First-principles data

the relaxation of a second structure type (r2SCAN) run on F2Hg in Fm-3m finished: change in DFT band gap on going to the rutile structure = 0.16 eV, volumetric change ΔV/V on conversion to the rutile-type polymorph = 17.3 %
the relaxation of a second structure type (r2SCAN) run on SrBr2 in P4/n finished: change in DFT band gap on going to the rutile structure = 0.00 eV, volumetric change ΔV/V on conversion to the rutile-type polymorph = 20.6 %